Crystal; Space group; Method; Result; measured
Hf2BTe MAX phase; -; r2SCAN; bulk modulus 129 GPa; -
SiBC2; F-43m; HSE06; theoretical band gap 2.90 eV; -
ZnAlBS4; I-4; r2SCAN; net magnetic moment 0.00 μB per atom; -
Bi2CdSe4; Fd-3m; r2SCAN; bulk modulus 53 GPa; -
Ge15Si3Se28S8; C2; HSEsol; formation energy -0.37 eV per atom; -
CdTe2; Pa-3; r2SCAN+rVV10; "shear modulus 18 GPa; Young's modulus 47 GPa"; -
Ni17BeGe6; P4/nmm; r2SCAN; volume 10.9 Å³ per atom; -
CuNb2O6; I222; r2SCAN; "density 5.37 g/cm³; energy above competing phases 26 meV/atom; cohesive energy 6.15 eV/atom"; CuNb2O6 (phase not stated): density 5.6 g/cm³
Fe3NiP10S2; P-1; r2SCAN with spin-orbit coupling; inversion energy by r2SCAN (negative if inverted) 0.02 eV; -
YRh(BO3)2; R32; r2SCAN, quasi-harmonic to first order; "mean linear thermal expansion at 300 K by r2SCAN 3.2 10⁻⁶/K; mean linear thermal expansion from 300 to 1000 K by r2SCAN 4.5 10⁻⁶/K; mean Grüneisen parameter at 300 K by r2SCAN 0.65; thermal pressure coefficient at 300 K by r2SCAN 1.61 MPa/K"; -
Au3Sn2Sb; P63/mmc; r2SCAN+rVV10; volume 22.9 Å³ per atom; -
BiS2; C2/m; AMSET without the carriers' screening of phonons (r2SCAN's bands fitted to HSE06's, with spin-orbit coupling); "mobility of electrons at 600 K by AMSET 17 cm²/(V s); peak power factor with electrons at 600 K by AMSET 7.2 μW/(cm K²); Seebeck coefficient with 10¹⁹ electrons per cm³ at 600 K by AMSET -337 μV/K; peak figure of merit with electrons at 600 K for an assumed lattice 0.30; mobility of electrons at 600 K by AMSET along the second-best axis 11 cm²/(V s); rate at which polar phonons scatter electrons in the pure crystal at 600 K 175.2 per ps"; -
Ba3MgCd5As6; P31m; HSE06; "least vertical distance from the electrons' band to the next, near its edge, in HSE06, up to 5 eV 0.25 eV; mean mass of the heavier carrier in HSE06 0.33 mₑ; contrast between the electrons' and the holes' directions in HSE06 1.4"; -
Tm2ZnO2Cl4; P-3m1; r2SCAN+D4; "density 5.45 g/cm³; energy above competing phases 16 meV/atom"; -
BaSe2; C2221; r2SCAN+rVV10; "shear modulus 13 GPa; Young's modulus 34 GPa"; -
NH4Ga3F9; P63mc; PBEsol; formation energy -1.95 eV per atom; -